Computed values

the fcc Al Σ19(331)[1-10] STGB containing a solute Si atom (A = 0.87 nm² per solute) was studied in RPBE (remark: the same calculation in r2SCAN missed its lab check), where its impurity segregation energy from substitutional solution in bulk aluminum, energetically most favourable site (negative if bound) equals -0.25 eV.